hexagonal VWPt6 (P-6m2), neutral vanadium-on-Pt antisite (site 1 of 2), 24-atom supercell by PBEsol => density of states within about 0.4 eV of the Fermi level 0.876 states/eV per atom
Ti<sub>5</sub>Ge<sub>3</sub> (P6<sub>3</sub>/mcm, no. 193), substitutional lutetium impurity at the titanium site (Lu<sub>Ti</sub>) (15-fold site), substitution level 1/20 by r2SCAN+SOC => density of states within about 0.4 eV of the Fermi level 0.662 states/eV per atom
SrPd<sub>2</sub>GaSi (P4/nmm, no. 129) by rev-vdW-DF2 => density of states within about 0.4 eV of the Fermi level 0.552 states/eV per atom
Cr<sub>2</sub>Rh<sub>3</sub> (I4/mmm, no. 139), neutral interstitial helium (He<sub>i</sub>), 25-atom host supercell by MS-PBEl => density of states within about 0.4 eV of the Fermi level 0.928 states/eV per atom